Computed values

[REBO (force field)] molybdenum disulfide, freestanding sheet, +1% uniaxial strain along a shortest lattice vector: energy relative to the unstrained cell = 1.260 meV/atom, uniaxial stress, positive in tension = 1.391 N/m
[CHGNet 0.3.0 (machine-learned potential)] orthorhombic Ni3Ru (space group Pmmn, No. 59), +1.12% shear strain between [001] and [100]: energy relative to the unstrained cell = 0.194 meV/atom, shear stress = 0.492 GPa
[MACE-MPA-0 (machine-learned potential)] Ni2Cu3 (space group C2/m), -3% uniaxial strain along [100]: energy relative to the unstrained cell = 7.746 meV/atom, uniaxial stress, positive in tension = -7.316 GPa
[MACE-MPA-0 (machine-learned potential)] orthorhombic Co3Fe (space group Cmmm, No. 65), -1.2% biaxial strain in the (001) plane: energy relative to the unstrained cell = 3.176 meV/atom, mean in-plane stress, positive in tension = -3.892 GPa
[DFT (LDA)] rhombohedral BiSbSTe2 (space group R3m, No. 160), -2% biaxial strain in the (0001) plane: energy relative to the unstrained cell = 6.185 meV/atom, mean in-plane stress, positive in tension = -1.773 GPa
[DFT-PBE] YScSi2O7 (space group C2), +1.5% biaxial strain in the (001) plane, other dimensions held: energy relative to the unstrained cell = 5.215 meV/atom, mean in-plane stress, positive in tension = 4.730 GPa
[PET-MAD-S 1.6 (machine-learned potential)] AgCu2Sn (space group Amm2), -1.5% biaxial strain in the (100) plane: energy relative to the unstrained cell = 3.120 meV/atom, mean in-plane stress, positive in tension = -2.111 GPa
[PET-MAD-S 1.6 (machine-learned potential)] SiO2 (space group P6222), +1% biaxial strain in the (0001) plane: energy relative to the unstrained cell = 1.215 meV/atom, mean in-plane stress, positive in tension = 1.427 GPa
[DFT-PBE] hcp cobalt (space group P63/mmc, No. 194), +1.6% biaxial strain in the (0001) plane (remark: doubtful): energy relative to the unstrained cell = 7.924 meV/atom
[DFT-PBE] orthorhombic SiGe (space group Ama2, No. 40), +4.5% shear strain between [001] and [010]: energy relative to the unstrained cell = 9.143 meV/atom, shear stress = 2.915 GPa
[EAM (force field)] FeCo2Ni (space group Cmmm), -1.5% biaxial strain in the (001) plane: energy relative to the unstrained cell = 4.626 meV/atom, mean in-plane stress, positive in tension = -4.658 GPa
[PET-OMat-S (machine-learned potential)] hexagonal Fe4MnNb (space group P-6m2, No. 187), +1% biaxial strain in the (0001) plane: energy relative to the unstrained cell = 1.652 meV/atom, mean in-plane stress, positive in tension = 2.146 GPa
[DFT-PBE] cubic Pb2LiO6I (space group Fm-3m, No. 225), +3% biaxial strain in the (111) plane: energy relative to the unstrained cell = 9.018 meV/atom, mean in-plane stress, positive in tension = 3.515 GPa
[RPBE] MoO2, sheet, +4% biaxial strain in its plane: energy relative to the unstrained cell = 63.56 meV/atom, mean in-plane stress, positive in tension = 10.20 N/m
[optB88-vdW] monoclinic Ta2HfCaO8 (space group P2, No. 3), -1.6% uniaxial strain along [001]: energy relative to the unstrained cell = 1.905 meV/atom, uniaxial stress, positive in tension = -3.017 GPa
[DFT-PBEsol] rhombohedral Al2Ga2InSb5 (space group R3m, No. 160), +5.4% shear strain between [11-20] and [1-100]: energy relative to the unstrained cell = 7.902 meV/atom, shear stress = 1.549 GPa
[PET-MAD-S 1.6 (machine-learned potential)] B2 ZnAu, +2% biaxial strain in the (001) plane: energy relative to the unstrained cell = 0.835 meV/atom, mean in-plane stress, positive in tension = 0.444 GPa
[PET-OMAD-S+D3(BJ) (machine-learned potential)] In3GaSe3S (space group P3m1), -0.5% biaxial strain in the (0001) plane: energy relative to the unstrained cell = 0.373 meV/atom, mean in-plane stress, positive in tension = -0.476 GPa
[r2SCAN+D3(BJ)] Na4SSe (space group P4/mmm), -2% biaxial strain in the (001) plane: energy relative to the unstrained cell = 4.082 meV/atom, mean in-plane stress, positive in tension = -1.283 GPa
[revPBE+D3(BJ)] monoclinic Zn3SSeTe (space group Cm, No. 8), -0.8% uniaxial strain along [010]: energy relative to the unstrained cell = 0.285 meV/atom, uniaxial stress, positive in tension = -0.539 GPa
[SevenNet-l3i5 (machine-learned potential)] trigonal TiTa2C3 (space group P-3m1, No. 164), -1.5% biaxial strain in the (11-20) plane: energy relative to the unstrained cell = 8.591 meV/atom, mean in-plane stress, positive in tension = -8.551 GPa
[DFT-PBE] tetragonal Hf2SrBaO6 (space group P4/mmm, No. 123), -1% uniaxial strain along [010]: energy relative to the unstrained cell = 1.163 meV/atom, uniaxial stress, positive in tension = -2.425 GPa
[MACE-MPA-0 (machine-learned potential)] beta-copper(I) tetraiodomercurate(II) (space group I-42m, No. 121), +1.2% biaxial strain in the (100) plane: energy relative to the unstrained cell = 0.599 meV/atom, mean in-plane stress, positive in tension = 0.224 GPa
[DFT-PBE] ZrHfS4, freestanding sheet, +1.2% uniaxial strain along a shortest lattice vector: energy relative to the unstrained cell = 1.262 meV/atom, uniaxial stress, positive in tension = 0.872 N/m
[PET-OMat-S (machine-learned potential)] trigonal potassium aluminum molybdate (space group P-3m1, No. 164), +2.4% biaxial strain in the (0001) plane, other dimensions held: energy relative to the unstrained cell = 9.616 meV/atom, mean in-plane stress, positive in tension = 3.694 GPa
[PET-MAD-S 1.6+D3(BJ) (machine-learned potential)] rhombohedral Pt2Ti2GeSi (space group R3m, No. 160), +2% biaxial strain in the (11-20) plane: energy relative to the unstrained cell = 11.12 meV/atom, mean in-plane stress, positive in tension = 5.165 GPa
[PET-OMat-S (machine-learned potential)] orthorhombic Ni4Pd2Pt3Fe3 (space group Pmm2, No. 25), +2.25% shear strain between [010] and [100]: energy relative to the unstrained cell = 2.340 meV/atom, shear stress = 2.536 GPa
[DFT-PBE] HfSe2 (space group P21/c), +1% biaxial strain in the (100) plane: energy relative to the unstrained cell = 2.120 meV/atom, mean in-plane stress, positive in tension = 1.423 GPa
[MEAM (force field)] tetragonal Cu2Ni (space group I4/mmm, No. 139), +1.6% biaxial strain in the (001) plane: energy relative to the unstrained cell = 2.788 meV/atom, mean in-plane stress, positive in tension = 2.333 GPa
[rigid-ion Morse (force field)] SrSnO3 (space group R-3), -2% uniaxial strain along [0001]: energy relative to the unstrained cell = 2.276 meV/atom, uniaxial stress, positive in tension = -2.441 GPa
[SevenNet-l3i5+D3(BJ) (machine-learned potential)] rhombohedral Zr3Hf2O10 (space group R-3m, No. 166), +1.5% biaxial strain in the (11-20) plane: energy relative to the unstrained cell = 5.753 meV/atom, mean in-plane stress, positive in tension = 5.611 GPa
[PET-OMat-S (machine-learned potential)] orthorhombic Sn4Pt (space group Ccce, No. 68), +1% biaxial strain in the (001) plane: energy relative to the unstrained cell = 1.316 meV/atom, mean in-plane stress, positive in tension = 0.867 GPa